the gas-phase dissociative ionization e⁻ + SiMe2(CF3) → SiMe2 + CF3⁺ + 2 e⁻
functional: r²SCAN-D4//ωB97X-D3(BJ)
remark: not checked against measurements
thermodynamic threshold (T = 0 K): 11.93 eV

gas-phase dissociative electron attachment e⁻ + SiH2(nPr) → SiH2⁻ + nPr
functional: CCSD(T)//ωB97X-D3(BJ)
remark: not checked against measurements
thermodynamic threshold (T = 0 K): 1.53 eV

gas-phase dissociative electron attachment e⁻ + Zr(iPr)Cl3 → ZrCl3 + iPr⁻
functional: r²SCAN-D4//ωB97X-D3(BJ)
remark: not checked against measurements
thermodynamic threshold (T = 0 K): 2.91 eV

the gas-phase dissociative electron attachment e⁻ + TaCl4(OSiMe3) → TaCl4 + OSiMe3⁻
functional: r²SCAN-D4//ωB97X-D3(BJ)
remark: not checked against measurements
thermodynamic threshold (T = 0 K): 2.08 eV

gas-phase ion-pair formation e⁻ + AlMe3(PH3) → AlMe2(PH3)⁺ + CH3⁻ + e⁻
functional: ωB97M-V//ωB97X-D3(BJ)
remark: not checked against measurements
thermodynamic threshold (T = 0 K): 8.71 eV

gas-phase ion-pair formation e⁻ + SiH2(OMe) → SiH(OMe)⁺ + H⁻ + e⁻
functional: r²SCAN-D4//ωB97X-D3(BJ)
remark: not checked against measurements
thermodynamic threshold (T = 0 K): 10.04 eV

gas-phase dipolar dissociation e⁻ + C2HCl3 → CCl2⁻ + CHCl⁺ + e⁻, parent molecule: trichloroethylene
functional: r²SCAN-D4//ωB97X-D3(BJ)
remark: not checked against measurements
thermodynamic threshold (T = 0 K): 13.00 eV

MoHCl4 + H⁺ + 2e⁻ channel in the electron ionization of gas-phase MoH2Cl4
functional: r²SCAN-D4//ωB97X-D3(BJ)
remark: not checked against measurements; the neutral has a lower form
thermodynamic threshold (T = 0 K): 15.14 eV